First-principles data

According to PBEsol, a (111) slab of V (vanadium) (space group #229) (12.0 Å thick) has a work function φ of 3.89 eV. In experiments on V (Im-3m), the work function is 4.41 eV (contact potential).
According to GAM, the point defect P$_{S}^{0}$ in a sheet of YZnPS (32-atom supercell) has a work function φ of 5.99 eV.
According to HSE06, a (0001)-oriented film of Pt$_{2}$Cu intermetallic (around 13 angstroms thick, outermost platinum swapped out for gold) (remark: doubtful) has a work function φ of 4.94 eV.
According to r2SCAN, a (010) slab of ScAu$_{5}$ intermetallic (space group #12) (8.1 Å thick) has a work function φ of 4.49 eV.
According to HSE06, a (010) slab of LaPd$_{2}$Sn$_{2}$ intermetallic (space group #12) (6.8 Å thick) has a work function φ of 4.00 eV.
According to HSE06, a (101) slab of Ta$_{2}$NbAl$_{2}$ intermetallic (space group #127) (12.4 Å thick) has a work function φ of 3.88 eV.
At the r2SCAN level, a (0001) slab of Sr$_{2}$PtSn$_{6}$ intermetallic (space group #164) (12.0 Å thick) (remark: doubtful: the cells may differ in a second way, such as a distortion that only some of them made, so their differences needn't come from the stated change) shows a work function φ of 4.32 eV.
At the r2SCAN level, a (100)-oriented GeSiCSn surface (space group #25) (12.6 Å thick) shows a work function φ of 4.78 eV.
At the r2SCAN level, a (11$\bar{2}$0)-oriented film of PdAgSn$_{2}$ intermetallic (around 10 angstroms thick, outermost tin swapped out for antimony) shows a work function φ of 4.70 eV.
At the WC level, a (010) slab of rhodium platinum germanide RhPt$_{2}$Ge$_{4}$ (space group #12) (6.7 Å thick) shows a work function φ of 4.40 eV.
At the PBEsol level, the (11-20) surface of BaMg2Ag4Zn (space group R-3m) (11.5 Å film) shows a work function φ of 3.48 eV.
At the BEEF-vdW level, a (010) slab of Ca$_{3}$Pd$_{2}$Sn$_{3}$ intermetallic (space group #12) (9.2 Å thick) (remark: doubtful: the cells may differ in a second way, such as a distortion that only some of them made, so their differences needn't come from the stated change) shows a work function φ of 3.25 eV.
According to r2SCAN+D3(BJ)-ATM, the (100) surface of NbRh2Zn (space group I4/mmm) (6.1 Å film) has a work function φ of 4.49 eV.
According to HSEsol, a (100) slab of CoAu$_{2}$Zn$_{5}$ intermetallic (space group #139) (3.9 Å thick) has a work function φ of 4.44 eV.
At the PBEsol level, a (100) slab of lithium iron nitride LiFeN (space group #31) (5.7 Å thick) shows a work function φ of 3.42 eV.
At the rMS-RPBEl level, a (100) slab of magnesium boride Mg$_{2}$B (space group #12) (10.8 Å thick) shows a work function φ of 3.37 eV.